Calculated properties

| crystal | symmetry | method | formation energy [eV/atom] |
|---|---|---|---|
| Zn6S5Se | R3 | r2SCAN meta-GGA | -0.95 |